Calculated properties

When Pt substituting for Ni (site 1 of 2) in FePdNi6 in P-6m2 (1 in 18) is calculated with PBEsol, the substitution energy is -0.15 eV.